DFT results

With r2SCAN+rVV10, we obtain for a shorted capacitor of polar (Pca21) HfO2 (001) between NiSi2(110) electrodes (8 cation planes thick, fluorite-type NiSi2 strained to fit the film, abrupt single-domain model, polarization counted from cubic fluorite, polarized from bottom to top, with one O moved from the film's outermost layer into the electrode at the bottom interface, one per 79 Å², neutral cell, planes counted from the interface that the polarization points away from) (remark: not checked against measurements) a band shift due to the defect at cation plane 7, relative to EF of 0.01 eV and a band shift due to the defect at cation plane 8, relative to EF of -0.01 eV. With r2SCAN+rVV10, we obtain for the Ir(111)/w-Al0.67Sc0.33N(0001)/Ir(111) capacitor in short circuit (8 cation planes thick, ordered alloy with zigzag chains of the rarer cation, fcc Ir strained to fit the film, abrupt single-domain model, polarized from bottom to top, with one N vacancy in the outermost layer at the top interface, one per 55 Å², neutral cell, planes counted from the interface that the polarization points away from) (remark: not checked against measurements) a band shift due to the defect at cation plane 7, relative to EF of -0.43 eV and a band shift due to the defect at cation plane 8, relative to EF of -0.43 eV.